r²SCAN+rVV10 run on CaCdZn2Te4 (space group No. 121), (102) facet finished: specific surface energy = 0.38 J/m^2
r2SCAN run on Mo6ZnSi (space group No. 200), (110) facet finished: specific surface energy = 2.90 J/m^2
r²SCAN+rVV10 run on CsNdCdTe3 (space group Cmcm), (010) surface finished: specific surface energy = 0.28 J/m^2
r2SCAN run on Y3In5O12 (space group Ia-3d), (100) surface (remark: may be polar) finished: specific surface energy = 1.36 J/m^2
r2SCAN run on V8N (space group P42/mnm), (101) surface finished: specific surface energy = 3.03 J/m^2
PBEsol run on Ti2NbSi (space group No. 86), (210) facet finished: specific surface energy = 2.29 J/m^2
r2SCAN run on RbBi2 (space group Fd-3m), (110) surface (remark: perhaps lowered by a distortion) finished: specific surface energy = 0.26 J/m^2
r2SCAN run on MnFe7 (space group Fm-3m), (111) surface finished: specific surface energy = 2.23 J/m^2
r²SCAN+U run on ZnFeRhO4 (space group No. 74), (103) facet (remark: may be polar) finished: specific surface energy = 1.58 J/m^2
r2SCAN run on Sr2Zn3Sn6 (space group No. 63), (021) facet finished: specific surface energy = 0.67 J/m^2
r²SCAN+rVV10 run on PaCl5 (space group No. 15), (10-1) facet finished: specific surface energy = 0.16 J/m^2
r²SCAN+rVV10 run on K4P2O6·4H2O (space group Cc), (010) surface finished: specific surface energy = 0.41 J/m^2